LAK on r2SCAN geometries predicts that an In atom (neighbours O at 2.09, 2.11, 2.13, 2.15 and 2.25 Å; nearest metal Ga at 2.97 Å; 2.03 Å from the defect) at an O vacancy (charge +1; the missing O was bonded to 2 In and 1 Ga; nearest metals Ga at 1.8 Å, In at 2.0 Å, In at 2.5 Å, Ga at 3.5 Å and In at 3.5 Å) in InGaZnO$_{4}$ quenched into the amorphous state at 270 K ps⁻¹ (remark: not checked against measurements; a learned potential made the glass; the isotropic part lacks core polarization; this form is never the stable one in HSE06) has an a$_{iso}$(¹¹⁵In) of 311 MHz, a smallest-magnitude principal value of the ¹¹⁵In hyperfine tensor of 287 MHz, a ¹¹⁵In hyperfine coupling tensor principal component (intermediate in magnitude) of 289 MHz and a largest-magnitude principal value of the ¹¹⁵In hyperfine tensor of 358 MHz. scalar-relativistic LDA predicts that an isolated system of one neutral neon atom and one neutral rubidium atom (classical trajectories on the repulsive branch of the lowest potential curve found, at the stated c.m. energy) (remark: not checked against measurements) has a momentum-transfer cross section at 100 eV of 3.08 Å², a momentum-transfer cross section at 300 eV of 1.76 Å², a momentum-transfer cross section at 1000 eV of 0.866 Å² and a momentum-transfer cross section at 3000 eV of 0.389 Å². r2SCAN with semicore states predicts that an O atom (bonded to 4 Zn at 1.89 to 1.96 Å) in gallium zinc oxide (amorphous, 1 Ga per 5 Zn) (pristine structure from quench run 1) (remark: such values missed their lab check; a learned potential made the glass) has a ¹⁷O QCC (C_Q) of -1.25 MHz. harmonic transition-state theory on RPBE//rev-vdW-DF2 gives the fragmentation SiI$_{3}$CH$_{3}$(a) → CH$_{3}$(a) + SiI$_{3}$(a) on (210)-oriented TiSi with silicon termination (axis convention b < c < a) (remark: only an estimate, as no saddle converged; further bonds break past the saddle) a log10 γ at 300 °C, γ = reaction probability per gas-surface collision of -14.4. PBEsol on r2SCAN geometries predicts that the model's only Zr atom bonded to seven O and one N in the amorphous ZrO2 in a stack of amorphous ZrO2 between TiN(001) electrodes with 5.2 more O per nm² (remark: atoms' shifts narrowly missed their lab check; one small model of the interface; the shift's zero is unsure by a few tenths of an eV) has an initial-state Zr 3d binding-energy shift (relative to the mean line 3 to 5.5 Å from the metal in the amorphous ZrO2) of -0.16 eV. PBE0-D3(BJ)/SMD//B3LYP-D4 predicts that the aqueous cleavage of the Si-Ge bond of SiH(OH)2-GeH3 (a cluster model of SiGe) by HF2⁻ (3 further explicit waters, etchant at 1 mol/L, associative path) (remark: this method missed its lab check) has a Gibbs free energy of the reactant complex relative to the separated reactants at 25 °C of 8.1 kJ/mol, a free energy of the Si–F bond-forming transition state TS1 relative to the isolated reactants at 25 °C of 51.0 kJ/mol, a Gibbs free energy of the first intermediate (adduct) relative to the separated reactants at 25 °C of 27.4 kJ/mol, a free energy of the second transition state (Si–Ge bond breaking) relative to the isolated reactants at 25 °C of 37.0 kJ/mol, a second-intermediate free energy referenced to the free reactants (bond broken, entering group bonded to the centre, 25 °C) of 10.9 kJ/mol and a Gibbs free energy of TS3 (3 H transfers) relative to the separated reactants at 25 °C of 15.7 kJ/mol. r2SCAN predicts that Hf on the Si site adjacent to Mg on the Si site in beta-Si$_{3}$N$_{4}$ (space group P6$_{3}$/m) (charge 0, C1 symmetry, local vibrational mode: the 3rd highest of 4, mostly of atoms other than the defect's Mg, in a phonon gap) (remark: its lab check passed, but had no case like this) has a harmonic frequency of 789 cm⁻¹, an ω$_{harm}$ (²⁶Mg substituted for ²⁴Mg at the defect Mg) of 787 cm⁻¹ and a harmonic vibrational frequency with one ¹⁴N atom 1.92 Å from the defect's Mg replaced by ¹⁵N of 771 cm⁻¹. r2SCAN predicts that an In atom (neighbours O at 2.12, 2.12, 2.16, 2.25, 2.36 and 2.41 Å; nearest metal In at 3.33 Å; 2.87 Å from the defect) at interstitial H (charge 0; as H on metal; nearest metals Zn at 1.7 Å, Zn at 1.8 Å, Zn at 2.8 Å, Zn at 2.9 Å and In at 2.9 Å) in indium zinc oxide (amorphous, 1 In per 3 Zn) (remark: a learned potential made the glass; the structure isn't a minimum in HSE06; this form is never the stable one in HSE06) has a spin-up minus spin-down s-electron count in the atomic PAW sphere of -0.001 electrons, a p-projected spin density integrated over the atomic PAW sphere of -0.002 electrons and a spin-up minus spin-down d occupation in the atom's PAW sphere of 0.000 electrons. r2SCAN molecular dynamics predicts that one impact of a neutral 6.8 eV Xe atom on bare Pt(111) slab (θ$_{i}$ = 30° from the normal, impact parameters b$_{1}$ = 0.68 Å and b$_{2}$ = 1.95 Å (both top-layer Pt), T$_{s}$ = 0 K, depth = 0 at the topmost host atom, negative above) (remark: one trajectory, not a mean) has a net potential-energy increase ΔE$_{p}$ after 132.2 fs of 2.52 eV, a net potential-energy increase ΔE$_{p}$ after 168.2 fs of 2.24 eV, a net potential-energy increase ΔE$_{p}$ after 204.2 fs of 2.80 eV, a net potential-energy increase ΔE$_{p}$ after 240.2 fs of 2.80 eV, a net potential-energy increase ΔE$_{p}$ after 276.2 fs of 2.41 eV and a net potential-energy increase ΔE$_{p}$ after 312.2 fs of 1.87 eV. CCSD(T)//ωB97X-D3(BJ) predicts that the gas-phase dissociative ionization e⁻ + SiCl2(OEt) → SiCl(OEt) + Cl⁺ + 2 e⁻ (remark: not checked against measurements) has an E$_{th}$ (thermochemical, 0 K) of 15.53 eV. ωB97M-V//ωB97X-D3(BJ) predicts that O atom loss from gas-phase TiOF$_{2}$⁻ to give TiF$_{2}$⁻ (remark: not checked against measurements; unsure, as CCSD(T) disagrees) has a dissociation energy (T = 0 K) of 7.35 eV. B2GP-PLYP-D3(BJ)//ωB97X-D3(BJ) gives gaseous ReO3Me (name: methyltrioxorhenium) (remark: not checked against measurements) an IP_ad (cation rearranges during geometry optimization) of 10.38 eV, an electron affinity (vertical) of 0.64 eV, an adiabatic electron affinity (AEA) of 1.13 eV and a vertical electron detachment energy of the anion of 1.39 eV. HSE06 ΔSCF on r2SCAN+rVV10 geometries predicts that a C atom (in a molecule with no bond to the surface; bonded to 2 H, C and P) of intact adsorbed BuPO3H2 on amorphous SiO2 with 4.1 OH per nm² (coverage 0.69 per nm²) (remark: its lab check passed, but had no case like this; one small patch, and a learned potential made the glass; the surface is metastable, as it has a lower form) has an E$_{B}$(C 1s) (adsorbate-free surface E$_{vac}$ = 0, calibrated to one experimental line) of 290.49 eV. DD-PBE0 on HSE06 geometries gives Sb on the N site in hexagonal GaN (charge +1, spin 1/2, about C1 symmetry, nucleus: Ga with 3 N at 1.89 to 1.91 Å and 1 Sb at 2.48 Å, 2.48 Å from the atom with the most spin) (remark: the isotropic part lacks core polarization) an isotropic hyperfine parameter a(⁶⁹Ga) of -59.0 MHz and an axial hyperfine coupling constant b of ⁶⁹Ga (with A∥ = a + 2b) of 43.1 MHz. harmonic transition-state theory on rev-vdW-DF2 predicts that the reaction CHNH2* → CHNH* + H* on Si-terminated PtSi(011) (axes b < a < c) (remark: this method missed its lab check on barriers) has a 200 °C forward rate constant, log10(k/s⁻¹) of 5.5, a 300 °C forward rate constant, log10(k/s⁻¹) of 6.8, a 400 °C forward rate constant, log10(k/s⁻¹) of 7.7 and a log10 k$_{b}$ (s⁻¹ per site, unit coverages) at 300 °C of 5.0. harmonic transition-state theory on optB88-vdW//rev-vdW-DF2 gives the reaction step from MoO$_{2}$Cl$_{2}$* and Si(CH$_{3}$)$_{3}$* to MoO$_{2}$Cl* and SiCl(CH$_{3}$)$_{3}$* on the Mo(110) facet (remark: the same calculation in rev-vdW-DF2 missed its lab check on barriers) a lg(k$_{f}$/s⁻¹) at 200 °C, site-normalised, unit coverages of -8.3, a lg(k$_{f}$/s⁻¹) at 300 °C, site-normalised, unit coverages of -4.3, a lg(k$_{f}$/s⁻¹) at 400 °C, site-normalised, unit coverages of -1.5 and a log10 k$_{b}$ (s⁻¹ per site, unit coverages) at 300 °C of 3.6.